Simulation summary

Crystal, Symmetry, Case, Functional, Result
InGaZnO4, No. 160, under uniaxial strain of -3% in the [11-20] direction, PBEsol, strain energy 5.436 meV atom⁻¹; uniaxial stress (tension positive) -5.016 GPa
LaY2LuO6, No. 156, (0001)-plane biaxial strain: -1%, r2SCAN, strain energy 2.427 meV atom⁻¹; half-trace of the in-plane stress tensor (compression negative) -2.808 GPa
Rb2PdAsP, No. 11, (001)-plane biaxial strain: +1.2%, r2SCAN, strain energy 0.732 meV atom⁻¹; half-trace of the in-plane stress tensor (compression negative) 0.323 GPa
Ca2FeCo3Si2P2, No. 5, (001)-plane biaxial strain: +1.2%, PET-MAD-S 1.6 (machine-learned potential), strain energy 3.109 meV atom⁻¹; half-trace of the in-plane stress tensor (compression negative) 2.857 GPa
Sr3Al2As4, No. 15, "+1.5% biaxial strain in (100), no Poisson relaxation", PBEsol, strain energy 4.204 meV atom⁻¹; half-trace of the in-plane stress tensor (compression negative) 1.644 GPa
B2AsSb, No. 160, (0001)-plane biaxial strain: +2.4%, PBEsol+D3, strain energy 15.71 meV atom⁻¹; half-trace of the in-plane stress tensor (compression negative) 6.664 GPa
InTaO4, Cmmm, -1% uniaxial strain along [100], LDA, strain energy 1.897 meV atom⁻¹; uniaxial stress (tension positive) -4.540 GPa
antiperovskite Ca3SnO, -, (110)-plane biaxial strain: +2.25%, r2SCAN+D3(BJ), strain energy 10.14 meV atom⁻¹; half-trace of the in-plane stress tensor (compression negative) 3.157 GPa
ordered Cd0.5Zn0.5Sn0.5Ge0.5O2, No. 6, +3% [010]/[001] shear strain, MACE-MPA-0 (machine-learned potential), strain energy 0.710 meV atom⁻¹; shear stress τ 0.467 GPa
In5NP4, R3m, +3% uniaxial strain along [0001], PBEsol, strain energy 7.430 meV atom⁻¹; uniaxial stress (tension positive) 3.468 GPa
zircon-type HfSiO4, -, "+2% biaxial strain in (110), no Poisson relaxation", SevenNet-l3i5 (machine-learned potential), strain energy 13.55 meV atom⁻¹; half-trace of the in-plane stress tensor (compression negative) 9.485 GPa
As2SSe2, R-3m, -3% biaxial strain in the (0001) plane, LDA, strain energy 17.54 meV atom⁻¹; half-trace of the in-plane stress tensor (compression negative) -4.681 GPa